DFT results

formula & system & method & remark & result \\
\hline
substrate-free HfO$_{2}$ film 8 cation layers thick, cut parallel to the (001) plane of the tetragonal P42/nmc crystal & indexing cell 3.6 Å × 3.6 Å × 5.2 Å, H$_{2}$O uptake of 2 per 25 Å² per side & r2SCAN+rVV10 & not checked against measurements; it may have no barrier to the lower form; sensitive to the arrangement of H; only metastable & absolute value of the vacuum-level discontinuity across the film 0.00 eV; shift in bulk-based ionization potential from the bare-slab value (averaged over both surfaces) -1.59 eV \\
unsupported (111) nanosheet comprising 5 cationic layers of orthorhombic Pbcn-Hf$_{0.5}$Zr$_{0.5}$O$_{2}$ & Miller indices referred to a 4.9 × 5.7 × 5.2 Å cell, alternating Hf and Zr planes, 2 H$_{2}$O adsorbed per 48 Å² cell on each surface & r2SCAN+rVV10 & not checked against measurements; sensitive to the arrangement of H & absolute value of the vacuum-level discontinuity across the film 0.17 eV; shift in bulk-based ionization potential from the bare-slab value (averaged over both surfaces) -0.01 eV \\
unsupported 6-cation-layer ZrO$_{2}$ (010) slab cleaved from the antipolar Pbca phase & indexing cell 10.1 Å × 5.3 Å × 5.1 Å, H$_{2}$O uptake of 5 per 51 Å² per side & PBEsol on r2SCAN+rVV10 geometries & not checked against measurements; some molecules are loosely bound and turn easily; sensitive to the arrangement of H & absolute value of the vacuum-level discontinuity across the film 0.01 eV \\